Calculated properties

compound  symmetry  method  result
In3CuP2Te2  P-4m2  PET-MAD-S 1.6 (machine-learned potential)  G_H 24.46 GPa; VRH Young's modulus 63.97 GPa; elastic modulus C11 93.61 GPa; elastic modulus C12 26.67 GPa; elastic modulus C13 45.75 GPa; elastic modulus C33 76.13 GPa
IrBaSiO6  P312  MACE-MPA-0 (machine-learned potential)  G_H 36.67 GPa; VRH Young's modulus 98.35 GPa; elastic modulus C11 184.9 GPa; elastic modulus C12 100.7 GPa; elastic modulus C13 60.64 GPa; elastic modulus C33 138.2 GPa
AgAuPdY  I-4m2  PET-MAD-S 1.6 (machine-learned potential)  G_H 28.69 GPa; VRH Young's modulus 78.52 GPa; elastic modulus C11 124.5 GPa; elastic modulus C12 74.40 GPa; elastic modulus C13 92.40 GPa; elastic modulus C33 139.0 GPa
Mg2RbCsSb2  P4mm  PET-OMAD-S (machine-learned potential)  G_H 11.70 GPa; VRH Young's modulus 29.27 GPa; elastic modulus C11 43.17 GPa; elastic modulus C12 8.47 GPa; elastic modulus C13 12.28 GPa; elastic modulus C33 26.77 GPa
YCdCsF6  P312  GGA-PBEsol  G_H 8.83 GPa; VRH Young's modulus 23.60 GPa; elastic modulus C11 51.16 GPa; elastic modulus C12 32.51 GPa; elastic modulus C13 15.31 GPa
InHg2AgSeS3  Cm  PET-OMat-S (machine-learned potential)  G_H 14.87 GPa; VRH Young's modulus 40.19 GPa; maximum phonon frequency at Γ (simulation cell) 290.2 cm^-1; mixing energy relative to AgHg2InS4 and AgHg2InSe4 in the Cm structure 1.898 meV/atom; Poisson's ratio (Voigt–Reuss–Hill average) 0.352; longitudinal wave speed c_L in a polycrystal 3.253 km/s
NbMo  Fd-3m  r2SCAN meta-GGA  G_H 70.80 GPa; VRH Young's modulus 192.4 GPa; elastic modulus C11 388.3 GPa; elastic modulus C12 147.1 GPa; elastic modulus C44 48.81 GPa; Poisson's ratio (Voigt–Reuss–Hill average) 0.359
GeBiSe3  P-31m  PET-OMat-S+D3(BJ) (machine-learned potential)  G_H 11.13 GPa; VRH Young's modulus 28.88 GPa; elastic modulus C11 62.45 GPa; elastic modulus C12 24.39 GPa; elastic modulus C13 11.73 GPa; elastic modulus C33 23.67 GPa